Computed values

As substituting for Si at the coincidence interface of tetragonal MoSi2(110) with Si-terminated 3C-SiC(111), substituting on the most compressed Si site, one solute atom per 0.71 nm², matched at 4:9 surface cells, rotated by 0.1°, SiC strained by -2% and -2.3% / DFT (r2SCAN) (remark: not checked against measurements; an idealized interface, with no sites tried inside the SiC) / segregation energy from substitutional solution in the MoSi2 bulk (negative when the solute is bound): -0.38 eV
a 5-layer stack of MoS2 in AbA BcB CbC BaB AbA stacking, sites lettered from the bottom, anions in capitals / r2SCAN+rVV10 (remark: not checked against measurements) / CB edge position (K point) vs. top vacuum level: -4.495 eV / share of the CBM partial charge density in layer 1 from the bottom: 100 % / share of the CBM partial charge density in layer 2 from the bottom: 0.00 % / share of the CBM partial charge density in layer 3 from the bottom: 0.00 % / share of the CBM partial charge density in layer 4 from the bottom: 0.00 % / share of the CBM partial charge density in layer 5 from the bottom: 0.00 %